When the (0001) surface of Pd6S [P-31c] is calculated with DFT (r2SCAN), the E_surf is 1.2 J/m2.
We ran r2SCAN, against HSE06's band edges on Al-site Cd (Cd_Al) in monoclinic ordered Ga0.125Al0.875N [Cm, monoclinic] and found that its energy of the defect's acceptor level (E_VBM = 0) is 1.31 eV, its trap depth of the deepest defect level, relative to the nearest band edge is 1.31 eV, its defect luminescence band maximum is 3.46 eV and its classical capture barrier is 6.41 eV.
When the (111) surface of Ba2NiWO6 [Fm-3m] is calculated with DFT (r2SCAN) (remark: on (111), C next to Ba and Ni, H to Ba, Ni and O), the dissociative adsorption barrier of gas-phase CH4 (r2SCAN) is 1.08 eV, the activation barrier Ea for CH4(ads) dissociation calculated with the r2SCAN functional is 1.21 eV and the r2SCAN saddle-point energy for CH4 dissociation is 1.08 eV.
When stannite-type SnMgCu2S4 is calculated with derived from HSE06, and from the study of doping limits (r2SCAN+rVV10, against HSE06's band edges), the energy difference between the n-type and p-type doping limits is 0.66 eV.
We ran DFT (r2SCAN) on triclinic VBa4N4 [P-1, triclinic] and found that its r2SCAN-calculated ε_inf is 13.59.
We ran DFT (r2SCAN) on tetragonal TlZrMg2 [P4/mmm, tetragonal] and found that its bulk elastic modulus is 68 GPa.
We ran DFT (r2SCAN) on a dilute Ru solute in tetragonal Hf4ScN4 [I4/m, tetragonal] and found that its solution energy of Ru relative to its pure element is 1.80 eV, its heat of solution of ruthenium at its solubility limit is 3.16 eV and its lattice volume change per dissolved ruthenium atom is -4.6 Å3.
We ran G₀W₀@r2SCAN (with r2SCAN's spin-orbit coupling added) on spinel Ga2ZnO4 and found that its calculated spin-orbit-corrected G0W0 minimum direct gap is 5.25 eV and its lowest direct bandgap relative to the fundamental bandgap (one-shot GW with spin-orbit interaction) is 0.25 eV.
When PbZr2C MAX phase is calculated with DFT (r2SCAN), the density ρ is 8.93 g/cm³, the decomposition energy (negative if stable) is -37 meV per atom, the cohesive energy (E_coh) is 6.25 eV per atom and the density of states at the Fermi energy is 0.41 per eV per atom. As measured, PbZr2C (P63/mmc) has a density of 9.2 g/cm³ (M2AX (211 MAX phase), theoretical density from lattice parameters).
When rhombohedral LiGe3SbTe5 [R3m, rhombohedral] is calculated with r2SCAN+rVV10, the V/N is 27 A^3/atom.
When Ba4Ca3 [I4/mmm] is calculated with DFT (r2SCAN), the V/N is 57 A^3/atom.
When Lu2MnS4 [Fd-3m] is calculated with DFT (r2SCAN), the calculated minimum direct band gap is 1.96 eV.